HfZrPtS6 in P3m1, #156, (0001) biaxial strain, ε = +1.5% by HSE06+D3(BJ) → computed band gap 1.0 eV